HSE06@PBE run on In2GaAlN4 (P3m1) finished: calculated bandgap = 1.37 eV
r²SCAN run on Hf₂SSe₂Te (P3m1), Cl replacing S (Cl_S), 25% Cl (remark: doubtful) finished: near-Fermi-level density of states (DOS, window half-width ≈ 0.4 eV) = 0.233 states/eV per atom
HSE06 run on chalcopyrite CuInS₂, (110)-oriented surface, 5.9 Å film finished: calculated bandgap = 1.98 eV [observed: bulk CuInS2 (I-42d): band gap 1.55 eV (bulk)]
PBE+D3(BJ) run on Sb₂SeTe₂ (Cm), I replacing Te (I_Te) (site 4 of 4), 6.25% I finished: cell length a = 19.90 angstrom, lattice constant b = 4.202 angstrom, lattice constant c = 7.275 angstrom, average distance from the impurity site to the 6 nearest atoms = 3.226 angstrom, lattice volume change on a per-atom basis = 1.132 %